DFT results

rock-salt strontium selenide (-1.6% uniaxial deformation along [110]) was studied in GW (G0W0@PBE), where its calculated electronic band gap equals 3.38 eV. Measurements on unstrained SrSe (NaCl type, Fm-3m) find an optical gap of 3.73 eV (300 K, absorption edge). Within WC, hcp magnesium (P6$_{3}$/mmc) (at 1 GPa) is found to have an average Fermi velocity of 10.31 10⁵ m/s.